We ran r2SCAN+rVV10 on Co2Sn3Pb (space group Fmm2, orthorhombic) and found that its formation enthalpy is 0.15 eV/atom.